Formula  Space group  System  Functional  Remark  Result  measured
MgPd3Cu2  -  (10-10) film, about 7 Å thick ({211} on the underlying cubic axes), with Ni for the outermost Cu  GGA-PBEsol  -  N(E) within ~0.2 eV of E_F 1.028 states/eV per atom; maximum local spin moment 0.508 μ_B  -
LaScGeO5  C2/c  -  evGW0@PBEsol  -  calculated largest eigenvalue gap in the neighborhood of the Fermi level 6.464 eV; calculated energy separation between the highest filled and lowest empty states 6.464 eV  -
LaSc3Al8  Cm  neutral vacancy on the scandium sublattice (next to 12 Al and 4 Sc), 36-atom simulation cell  HSE06 hybrid DFT  -  N(E) within ~0.4 eV of E_F 0.445 states/eV per atom  -
Zn7S5SeTe  R3m  -  WC  -  calculated energy separation between the highest filled and lowest empty states 0.141 eV  -
Cd4Au4In3Sn  P-43m  -  r2SCAN meta-GGA  -  enthalpy of formation -0.25 eV per atom  -
SrN  C2/m  (0 0 1)-oriented surface, t_film = 6.6 Å  HSE06 hybrid DFT  doubtful  CBM depth below vacuum 1.45 eV  -
La2Pt5Zn5  Pmmm  neutral Zn vacancy (next to 4 Pt and 4 Zn), 24-atom cell  GGA-PBEsol  -  N(E) within ~0.4 eV of E_F 0.456 states/eV per atom  -
RbNaTeBr6  P312  -  PET-OMat-S (machine-learned potential)  -  enthalpy of formation -1.12 eV per atom  -
CsLiPbSe2  -  (001) film, about 10 Å thick (on the ordered crystal's own axes), with K for the outermost Cs  GGA-PBEsol  -  IP 4.12 eV  -
La3AuGa3Ge2  P-62m  (10-10)-oriented surface, t_film = 12.6 Å  HSE06 hybrid DFT  -  WF 2.60 eV  -
Ir3RhAl4  I4/mmm  (1 0 0)-oriented surface, t_film = 8.4 Å  GGA-PBEsol  -  surface energy σ 2.15 J/m2  -
Sn4Sb3Te  Cmmm  iodine substitutional on tellurium, substitution level 1/4  GGA-PBEsol  -  energy of substitution -0.21 eV  -
Ag2B2SSe3  C2  (1 0 0)-oriented surface, t_film = 4.5 Å  HSE06 hybrid DFT  -  CBM depth below vacuum 4.06 eV  -
SrCu2B2O6  I4/mcm  -  HSE12s  not the ground state; doubtful  calculated largest eigenvalue gap in the neighborhood of the Fermi level 4.778 eV  -
Cd3Se2Te  Fdd2  -  r2SCAN meta-GGA  -  mean atomic volume 30.8 A^3/atom  -
PdNiCu4  P4/mmm  -  r2SCAN meta-GGA  -  mean atomic volume 11.9 A^3/atom  -
Ti2GaGe3  Pm  -  OFR2  -  N(E) within ~0.4 eV of E_F 0.350 states/eV per atom  -
Cr3S4-type Co3Se4  -  -  SCAN  -  net magnetic moment μ 0.20 Bohr magnetons per atom  -
Nb  P6_3/mmc  substitutional tantalum (16-fold site), substitution level 1/36  HSE06 hybrid DFT  -  N(E) within ~0.4 eV of E_F 0.613 states/eV per atom  -
Ti2ZrMoSe6S2  C2  -  r²SCAN+rVV10  -  net magnetic moment μ 0.18 Bohr magnetons per atom  -
La6SnO12  R-3  -  HSEsol  -  N(E) within ~0.4 eV of E_F 0.792 states/eV per atom  -
Mg3Rh2Zn4  C2/m  (1 0 0)-oriented surface, t_film = 16.6 Å  GGA-PBEsol  -  WF 3.88 eV  -
In5NP4  R3m  -  PET-MAD-S 1.6+D3(BJ) (machine-learned potential)  -  enthalpy of formation -0.21 eV per atom  -
Sr2InAs2  Cc  neutral H interstitial, 30-atom cell  HSE06 hybrid DFT  -  N(E) within ~0.4 eV of E_F 0.135 states/eV per atom  -
PbO2  C2/m  (1 0 0)-oriented surface, t_film = 7.8 Å  HSE06 hybrid DFT  -  calculated band-gap energy 1.35 eV  bulk PbO2 (β, P42/mnm): optical gap = 1.7 eV
ScW2Al4  I4/mmm  -  AM05  -  N(E) within ~0.4 eV of E_F 0.465 states/eV per atom  -
Ti3Pd5  P4/mmm  sodium substitutional on titanium (next to 10 Pd and 4 Ti), substitution level 1/12  GGA-PBEsol  -  energy of substitution 2.76 eV  -
PdNiAu2Sn6  P21/c  -  MACE-MPA-0 (machine-learned potential)  -  mean atomic volume 22.5 A^3/atom  -
MgIrRhAl  F-43m  (1 1 0)-oriented surface, t_film = 6.4 Å  GGA-PBEsol  -  surface energy σ 2.19 J/m2  -
Nb3CoBi  P2_1/m  -  GGA-PBEsol  -  elastic Debye temperature θ_D 301.4 K  -
Ti2NbRh3  P4/mmm  (110) surface, 8.2 Å film  optB88-vdW  -  calculated band-gap energy 0.00 eV  -
Ba2InSbSe5  P2_1  chlorine substitutional on selenium (next to 1 In and 2 Sb), substitution level 1/20  r2SCAN meta-GGA  doubtful: the cells may differ in a second way, such as a distortion that only some of them made, so their differences needn't come from the stated change  energy of substitution -0.43 eV  -